Formula & Functional & Energy relative to the initial configuration [eV] \\
\hline
Si: the Si(001) surface with 1 F, 1 Si and 1 H added, structure 16b5d8 & PBEsol & -0.71 \\